Formula, Case, Method, Remark, Log10 of the uptake rate on O-covered Mo over that on HfO2 (150 °C), Log10 of the uptake rate on O-covered Mo over that on HfO2 (250 °C), Log10 of the uptake rate on O-covered Mo over that on HfO2 (350 °C)
"Mo(110), with half a layer of O in threefold hollows (2×1) versus amorphous HfO2 with 6.7 OH per nm²", "initial uptake of tetrakis(dimethylamido)hafnium with no inhibitor, gas-phase precursor at a pressure of 10 Pa", transition-state theory on r2SCAN+rVV10 (no better than guessing on published processes), "this method missed its lab check on sticking probabilities; first steps on ideal surfaces, not a film's selectivity; one patch of a glass that a learned potential made; this approach missed its lab check on selectivity; uptake on O-covered Mo may be too high", 0.0, 0.0, 0.0